First-principles data

Crystal  Symmetry  System  Method  Result
FeCo3Te8  R-3  -  DFT-PBE  density of states within about 0.4 eV of the Fermi level 0.571 states/eV per atom; spin polarisation near the Fermi level 17.72 %; largest spin moment on one atom 0.593 μB
CdGeS2  I4/mcm  -  DFT-PBEsol  density of states within about 0.4 eV of the Fermi level 0.261 states/eV per atom
Mg2ScV  Pmmm  spins alternating (100) planes  DFT-PBE  density of states within about 0.4 eV of the Fermi level 0.887 states/eV per atom; largest spin moment on one atom 2.506 μB; energy relative to the ferromagnetic start -90.67 meV per V atom
W5Ge3Si7  Fmm2  +2% uniaxial strain along [100]  AM05  density of states within about 0.4 eV of the Fermi level 0.172 states/eV per atom